DFT results

Formula; Symmetry; Functional; Remark; Result
rhombohedral ordered MnS₀.₈Se₀.₂; No. 160; MACE-MPA-0 (machine-learned potential); without LO-TO splitting; top zone-centre optical mode 265 cm^-1
orthorhombic ordered PbTe₀.₇₅S₀.₂₅; No. 65; GGA-PBE; -; "cell parameter a 7.812 angstrom; b-axis length 11.77 angstrom; c 10.88 angstrom; mass density 8.252 g/cm^3; average nearest-neighbor distance ⟨dNN⟩ 3.129 angstrom"